Computed values

| Formula | Space group | System | Method | Remark | Result | expt. |
|---|---|---|---|---|---|---|
| 1T''-vanadium(IV) telluride | - | ultrathin sheet, 1 layer | rVV10 | - | cleavage energy 0.50 J/m2 | - |
| Ca4MgAu | F-43m | - | r2SCAN+D3(BJ)-ATM+SOC | - | density of states within about 0.4 eV of the Fermi level 0.842 states/eV per atom | - |
| Ba2Ir2BSn2 | C2/m, monoclinic | Ni substitutional on Ir, 1 in 8 | DFT-HSE06 | - | density of states within about 0.4 eV of the Fermi level 0.337 states/eV per atom | - |
| intermetallic CoGa3 | P4_2/mnm, tetragonal | (100) slab, 15.5 Å film | PET-OMat-S (machine-learned potential) | - | surface energy 1.39 J/m2 | - |
| intermetallic TaRuCu | I4mm, tetragonal | Mn substitutional on Ru, 1 in 9 | DFT-r2SCAN | - | lattice constant a 3.227 Å; lattice constant c 8.271 Å; mean distance from the doped site to its 10 nearest neighbours 2.652 Å; change in volume per atom -0.816 % | - |
| BaCaLa | P4/nmm | (100) surface, 5.9 Å film | DFT-r2SCAN | - | work function 2.60 eV | - |
| Hf2ZrNi | P4/mmm | Ti substituting for Hf, 1 in 16 | DFT-r2SCAN | - | lattice constant a 3.181 Å; lattice constant c 7.473 Å; mean distance from the doped site to its 4 nearest neighbours 2.628 Å; change in volume per atom -0.770 % | - |
| ordered Mg0.5Zn0.5S | Pnma, orthorhombic | (001) slab, 13.7 Å film | r2SCAN+D3(BJ)-ATM | - | electron affinity 3.05 eV | - |
| Li4Fe3CoO8 | C2/m | neutral O vacancy (site 2 of 3), 32-atom cell | DFT-PBEsol | doubtful: the cells may be in different spin or electronic states, so their differences needn't come from the stated change | density of states within about 0.4 eV of the Fermi level 0.450 states/eV per atom; spin polarisation near the Fermi level -58.28 %; net spin moment of the cell 13.96 μB; largest spin moment on one atom 3.286 μB | - |
| intermetallic Au3Cu2 | - | thin (001)-oriented layer, about 13 Å thick ({111} on the underlying tetragonal axes), with Ag for the outermost Au | DFT-HSE06 | - | work function 4.05 eV | - |
| LiSbS | P2_1/m, monoclinic | Bi substitutional on S, 1 in 8 | DFT-PBEsol | - | net spin moment of the cell 0.999 μB; largest spin moment on one atom 0.247 μB | - |
| Na2PdCl6 (sodium hexachloropalladate) | R-3, rhombohedral | ultrathin sheet, 1 layer | TASK | - | electron affinity 6.03 eV | - |
| Ag4Al3 | R3 | neutral Ag vacancy (site 2 of 2), 28-atom cell, Ag-rich | vdW-DF2 | doubtful: it includes the strain energy of another functional's geometry | formation energy -0.52 eV | - |
| Ba5Bi2OSe | P4/mmm | Br substituting for Se, 1 in 4 | mBEEF | - | theoretical widest gap near the Fermi level 0.790 eV; theoretical gap between filled and empty levels 0.000 eV | - |
| intermetallic RuCo2Ni3Al6 | I4mm, tetragonal | - | rMS-RPBEl | - | density of states within about 0.4 eV of the Fermi level 0.312 states/eV per atom; spin polarisation near the Fermi level 8.14 %; largest spin moment on one atom 0.997 μB | - |
| yttrium germanide Y5Ge3 | Fmmm, orthorhombic | neutral C interstitial, 32-atom cell, Y-rich | PET-MAD-S 1.6 (machine-learned potential) | - | formation energy 0.34 eV | - |
| CsKSiH6 | F-43m | (110) surface, 11.4 Å film | SCAN | - | ionization potential 4.43 eV | - |
| IrCo4 | I4/m | - | PBEsol+DMFT | - | largest lasting moment of a d shell in the paramagnet 0.668 μB; largest instantaneous moment of a d shell 1.623 μB; mass enhancement of the quasiparticles 2.048 | - |
| Mg4Pd5Au | P4/mmm | (110) surface, 9.1 Å film | PET-OMat-S (machine-learned potential) | - | surface energy 0.96 J/m2 | - |
| alpha-quartz SiO2 | P3221 | (0001) surface, 9.1 Å film | DFT-r2SCAN | - | ionization potential 8.70 eV | SiO2 (amorphous): ionisation energy 9.4 eV |
| NiAgCu2 | R3m | (11-20) surface, 6.6 Å film | MACE-MPA-0 (machine-learned potential) | - | surface energy 1.19 J/m2 | - |
| gadolinium silver silicide GdAgSi | P-62m, hexagonal | (10-10) slab, 18.1 Å film | DFT-HSE06 | doubtful: the k-mesh, or the interpolation on it, may be too coarse | work function 2.76 eV | - |
| intermetallic SrMgPd | - | thin (100)-oriented layer, about 8 Å thick | DFT-HSE06 | - | density of states within about 0.2 eV of the Fermi level 0.353 states/eV per atom | - |
| cubic perovskite strontium metasilicate | - | S substitutional on O, 1 in 24 | MS1 | doubtful: it includes the strain energy of another functional's geometry | substitution energy 5.09 eV | - |
| ordered Ge0.25Si0.75 | I-42d, tetragonal | (110) slab, 15.5 Å film, hydrogen-capped | HSEsol+SOC | - | theoretical smallest direct gap 1.394 eV | - |
| La2AsTe | P4/mmm | neutral Te interstitial, 32-atom cell, from the pure elements | DFT-PBEsol | - | formation energy 1.09 eV | - |
| gallium indium nitride GaIn2N3 | Imm2, orthorhombic | - | B1WC | - | theoretical band gap 1.03 eV | - |
| Mn3CoSi4 | R3 | Ni substituting for Co, 1 in 4 | DFT-r2SCAN | - | lattice constant a 6.397 Å; lattice constant c 7.792 Å; mean distance from the doped site to its 13 nearest neighbours 2.590 Å; change in volume per atom 0.078 % | - |
| intermetallic NpFe4Al8 | I4/mmm, tetragonal | Si substitutional on Al (14-fold site), 6.25% Si | DFT-r2SCAN | - | density of states within about 0.4 eV of the Fermi level 0.548 states/eV per atom; spin polarisation near the Fermi level -18.46 %; net spin moment of the cell 19.44 μB; largest spin moment on one atom 3.337 μB | - |
| indium aluminum phosphide In5Al2P7 | P1, triclinic | Si substitutional on In (site 2 of 5), 1 in 10 | DFT-r2SCAN | - | lattice constant a 4.095 Å; lattice constant b 7.008 Å; lattice constant c 12.11 Å; mean distance from the doped site to its 4 nearest neighbours 2.288 Å; change in volume per atom -2.012 % | - |
| copper chromium sulfide Cu2CrS4 | - | ultrathin sheet | vdW-DF2 | - | electron affinity 5.33 eV | - |
| intermetallic Pt3Sn4 | C2/m, monoclinic | (001) slab, 16.2 Å film | r2SCAN+SOC | - | work function 4.55 eV | - |